DFT results

[PW91] ordered Zn0.5Cd0.5S0.75Se0.25 (space group Cm) (remark: doubtful: it includes the strain energy of another functional's geometry): energy of mixing from Zn4S3Se and Cd4S3Se in the Cm structure = 26.85 meV/atom